Crystal, Symmetry, Case, Functional, Remark, Result
alpha-Al₂O₃, "R3̄c, #167", "osmium at the aluminum position, charge +2, spin 3/2, about C3 symmetry, nucleus: O with 4 Al at 1.79 to 1.98 Å, 3.81 Å from the atom with the most spin, mean of 3 alike", r²SCAN on HSE06 geometries, in a test radical the isotropic part was over 25% off the all-electron value, ¹⁷O Fermi contact term -1.30 MHz; anisotropic part b of the ¹⁷O hyperfine interaction (A∥ = a_iso + 2b) -0.50 MHz
ordered Hf₀.₅Zr₀.₅O₂, "Pc, #7", "hydrogen–lanthanum defect pair (Hᵢ–La_Hf), polar orthorhombic phase, Hf and Zr in alternate (001) planes, charge -1, spin 1/2, about C1 symmetry, nucleus: O with 2 Zr at 2.11 to 2.30 Å and 2 Hf at 2.13 to 2.20 Å, 2.3 Å from the atom with the most spin", DD-PBE0 on HSE06 geometries, this charge is never the stable one, ¹⁷O Fermi contact term -6.93 MHz; anisotropic part b of the ¹⁷O hyperfine interaction (A∥ = a_iso + 2b) -3.18 MHz; CQ(¹⁷O) -1.12 MHz; ∫(ρ↑ − ρ↓) dV over the atom's Voronoi cell 0.031 electrons
polar orthorhombic HfO₂, "Pca2₁, #29", "titanium–fluorine defect pair (Ti_Hf–F_O), charge -1, spin 1, on the O site with 3 Hf at a mean 2.10 Å, about C1 symmetry, nucleus: O with 3 Hf at 2.10 to 2.16 Å and 1 Ti at 2.16 Å, 2.16 Å from the atom with the most spin", PBEsol on HSE06 geometries, the electron may be partly the host's own, ¹⁷O Fermi contact term 2.56 MHz; anisotropic part b of the ¹⁷O hyperfine interaction (A∥ = a_iso + 2b) 0.74 MHz; CQ(¹⁷O) -1.16 MHz; ∫(ρ↑ − ρ↓) dV over the atom's Voronoi cell 0.034 electrons
alpha-quartz SiO₂, -, "copper–zirconium defect pair (Cuᵢ–Zr_Si), charge +2, spin 1/2, about C1 symmetry, nucleus: O with 2 Si at 1.64 to 1.66 Å and 1 Cu at 2.28 Å, 2.28 Å from the atom with the most spin", hybrid DFT (HSE06), -, ¹⁷O Fermi contact term -15.8 MHz; anisotropic part b of the ¹⁷O hyperfine interaction (A∥ = a_iso + 2b) -5.11 MHz; CQ(¹⁷O) -4.68 MHz; asymmetry parameter η 0.84; ∫(ρ↑ − ρ↓) dV over the atom's Voronoi cell 0.024 electrons; s contribution to the site's PAW-sphere spin magnetisation 0.002 electrons
monoclinic ZrO₂, "P2₁/c, #14", "beryllium at the zirconium position, charge -1, spin 1/2, about C1 symmetry, nucleus: O with 3 Zr at 2.12 to 2.27 Å and 1 O at 2.19 Å, with the most spin", PBEsol on HSE06 geometries, this charge is never the stable one, ¹⁷O Fermi contact term -20.1 MHz; anisotropic part b of the ¹⁷O hyperfine interaction (A∥ = a_iso + 2b) -81.3 MHz; CQ(¹⁷O) -7.90 MHz; ∫(ρ↑ − ρ↓) dV over the atom's Voronoi cell 0.533 electrons
monoclinic Ga₂O₃, -, "lithium–iron defect pair (Li_Ga–Fe_Ga), charge +1, spin 3, on the Ga site with 4 O at a mean 1.84 Å and the Ga site with 6 O at a mean 2.00 Å, about C1 symmetry, nucleus: O with 2 Ga at 1.90 to 2.02 Å and 1 Li at 1.95 Å, 4.61 Å from the atom with the most spin", DD-PBE0 on HSE06 geometries, -, ¹⁷O Fermi contact term -10.1 MHz; anisotropic part b of the ¹⁷O hyperfine interaction (A∥ = a_iso + 2b) -21.4 MHz; CQ(¹⁷O) -12.7 MHz; ∫(ρ↑ − ρ↓) dV over the atom's Voronoi cell 0.842 electrons
rock-salt MgO, -, "vacancy–titanium defect pair (V_Mg–Ti_Mg), charge -1, spin 1/2, about Cs symmetry, nucleus: O with 1 Ti at 2.00 Å and 4 Mg at 2.00 to 2.11 Å, 2.0 Å from the atom with the most spin", PBEsol on HSE06 geometries, -, ¹⁷O Fermi contact term 3.23 MHz; anisotropic part b of the ¹⁷O hyperfine interaction (A∥ = a_iso + 2b) -4.03 MHz; CQ(¹⁷O) 1.14 MHz; ∫(ρ↑ − ρ↓) dV over the atom's Voronoi cell 0.023 electrons